Calculations on the interface between AuPt and HfO2 with r²SCAN with HSE06 band edges (remark: a learned potential made the glass; doubtful) yield a hole barrier of 2.80 eV.
Calculations on the interface between Pt3Ta and ZrO2 with r²SCAN with HSE06 band edges (remark: a learned potential made the glass; doubtful) yield a hole barrier of 3.33 eV.
With r²SCAN with hybrid band edges, we obtain for the La2Si2O7/GaN interface (remark: a learned potential made the glass) a hole barrier of 0.967 eV.
Calculations on the interface between Au3Ti and Al2O3 with r²SCAN with HSE06 band edges (remark: a learned potential made the glass; doubtful) yield a hole barrier of 4.01 eV.
With r²SCAN with hybrid band edges, we obtain for the Si0.9B0.1O1.95/GaN interface (remark: a learned potential made the glass) a hole barrier of 2.81 eV.
Calculations on the interface between IrNi and HfO2 with r²SCAN with HSE06 band edges (remark: a learned potential made the glass; doubtful) yield a hole barrier of 3.29 eV.
With r²SCAN with hybrid band edges, we obtain for the Si0.7P0.3O2.15/GaN interface (remark: a learned potential made the glass) a hole barrier of 1.83 eV.
Calculations on HfRu on amorphous HfSiO4 with r²SCAN with HSE06 band edges (remark: a learned potential made the glass; doubtful) yield a hole barrier of 4.50 eV.
With r²SCAN with hybrid band edges, we obtain for the Al0.8Nd0.2O1.5/GaN interface (remark: a learned potential made the glass; 4f levels left out) a hole barrier of 1.44 eV.
Calculations on the interface between TiN and HfSiO4 with r²SCAN with HSE06 band edges (remark: a learned potential made the glass; doubtful) yield a hole barrier of 4.92 eV.
With r²SCAN with HSE06 band edges, we obtain for the interface between CaTa and ZrO2 (remark: a learned potential made the glass; doubtful) a hole barrier of 4.35 eV.
Calculations on the interface between PtW and ZrO2 with r²SCAN with HSE06 band edges (remark: a learned potential made the glass; doubtful) yield a hole barrier of 3.50 eV.